formula & symmetry & case & method & remark & substitution energy E$_{sub}$ [eV] \\
\hline
Ti$_{2}$MoSb & P4/mmm & Zr dopant on a Ti site (ZrTi), site fraction 1/16 & AM05 & doubtful: it includes the strain energy of another functional's geometry & 0.2 \\
chalcopyrite AgGaS$_{2}$ & I$\bar{4}$2d & Mo dopant on a Ga site (MoGa), site fraction 1/10 & DFT-HSE06 & - & 2.1 \\